DFT results

Cu4Tl3NaTe2O12 (No. 12), calculated at 300 K | DFT (r2SCAN) | median free path of the heat carriers: 1.2 nm | median group velocity of heat-carrying phonons: 1.3 km/s | κ-weighted median phonon relaxation time: 0.94 ps
BaGaSnH (P3m1) | HSE06 + spin-orbit coupling | σ/τ (undoped, 600 K): 0.0039 ×10¹⁸ per Ω m s | σ/τ (undoped, 900 K): 0.081 ×10¹⁸ per Ω m s
ZrCu2TeSeS (No. 12), electrons as charge carriers | HSE06 + spin-orbit coupling | highest power factor normalised by the relaxation time at room temperature: 5.2 ×10¹⁰ W/(m K² s) | highest power factor normalised by the relaxation time at 600 K: 13 ×10¹⁰ W/(m K² s) | highest power factor normalised by the relaxation time at 900 K: 18 ×10¹⁰ W/(m K² s)
HfTi2Pd4As4 (Pm) | r²SCAN + spin-orbit coupling (remark: The undoped crystal's own electrons and holes change the coefficient by 10 μV/K or more up to 10²⁰ per cm³ at 300 K, up to 10²¹ at 600 K and up to 10²¹ at 900 K, and the second set's often at heavier doping and lower temperature too. Those values, of which some even have their sign reversed, hang on the overlap, and on giving electrons and holes the same relaxation time. r2SCAN can close a real gap. HSE06 gives these bands no gap) | intrinsic charge-carrier density (ni, 300 K): 2.1e+20 cm^-3 | intrinsic charge-carrier density (ni, 600 K): 3.6e+20 cm^-3 | intrinsic charge-carrier density (ni, 900 K): 5.8e+20 cm^-3
Ir3LaB2 (No. 191) | PBEsol + spin-orbit coupling | resistivity at room temperature with current parallel to a: 76 uOhm cm | resistivity parallel to c at room temperature: 27 uOhm cm
Sn3F8 (No. 14), electrons as charge carriers | r²SCAN + spin-orbit coupling | S (600 K, doping 1e+18 cm⁻³): -659 μV K⁻¹ | S (600 K, doping 1e+19 cm⁻³): -462 μV K⁻¹ | S (600 K, doping 1e+20 cm⁻³): -271 μV K⁻¹ | S (600 K, doping 1e+21 cm⁻³): -105 μV K⁻¹
Ba2PCl (No. 166), electrons as charge carriers | HSE06 + spin-orbit coupling | S (600 K, doping 1e+18 cm⁻³): -598 μV K⁻¹ | S (600 K, doping 1e+19 cm⁻³): -400 μV K⁻¹ | S (600 K, doping 1e+20 cm⁻³): -210 μV K⁻¹ | S (600 K, doping 1e+21 cm⁻³): -68 μV K⁻¹
AgCr3O8 (C2/m) | r²SCAN+U | square root of the per-axis mean-square displacement (MSD) of Ag at 298 K: 0.117 Å | square root of the per-axis mean-square displacement (MSD) of Cr at 298 K: 0.080 Å | square root of the per-axis mean-square displacement (MSD) of O at 298 K: 0.110 Å